crystal; symmetry; theory; result
Lu2NiGaO6; P-6m2, No. 187; the learned potential PET-OMATPES, at its own relaxed structure and not DFT's; "MLIP-relaxed volume 11.55 A^3/atom; formation energy from a machine learning potential at its own optimized geometries -2.753 eV per atom; machine-learned force field energy above the hull of competing phases at MLFF-optimised geometries 68 meV atom⁻¹"
LiTe; P63/mmc, No. 194; r2SCAN; ΔEf -0.81 eV per atom
BaHfTe3; P63mc, No. 186; HSEsol; theoretical E_gap 0.00 eV
C2I; Pmma, No. 51; r2SCAN; net spin moment 0.00 μB per atom